With LDA, we obtain for Bi$_{4}$Au$_{4}$Ca (space group I4/m) a formation energy of -0.16 eV per atom.
With MACE-MPA-0 (machine-learned potential), we obtain for SbTiO$_{3}$ (space group R3m) a formation energy of -2.14 eV per atom.
With MS2, we obtain for BiIrO$_{4}$ (space group C2/c) (remark: doubtful: it includes the strain energy of another functional's geometry) a formation energy of -0.99 eV per atom.
Calculations on MnNb$_{2}$Zr (space group P4/mmm) with revTPSS (remark: doubtful: it includes the strain energy of another functional's geometry) yield a formation energy of 0.04 eV per atom.
Calculations on Li4SnSiS6 (space group Cm) with HSE06 (remark: doubtful: it includes the strain energy of another functional's geometry) yield a formation energy of -1.07 eV per atom.
Calculations on VAlCl$_{4}$I$_{2}$ (space group C2/m) with rVV10 yield a formation energy of -1.31 eV per atom.
Calculations on PtSrSb$_{2}$O$_{6}$ (space group R3) with r2SCAN (remark: doubtful: it relaxed to a cell whose proportions differ from the given one's by over 8%) yield a formation energy of -1.42 eV per atom.
With PET-OMat-S (machine-learned potential), we obtain for NiCo$_{2}$Cu (space group I-4m2) a formation energy of 0.09 eV per atom.